Simulation summary

## intermetallic Y4AuZn (P4/mmm, #123)
r²SCAN results
density of states N(E) averaged over approximately E_F ± 0.2 eV: 1.280 states/eV per atom

## L12 Ni3Sn, +2.4% strain applied along the [001] axis
PBEsol results
remark: doubtful: the average over energy may be far from the value at the Fermi level itself, and can even change the other way
density of states N(E) averaged over approximately E_F ± 0.2 eV: 0.692 states/eV per atom

## TiVN2 (titanium vanadium nitride) (R-3m, #166), -1.2% strain applied along the [11-20] axis
GFN1-xTB (tight binding) results
strain energy: 0.671 meV/atom
uniaxial stress (tension positive): -2.986 GPa

## Pu2O3 (P-3m1), +2.4% uniaxial strain along [11-20]
HSE06 results
magnetization M: 2.0 Bohr magnetons per atom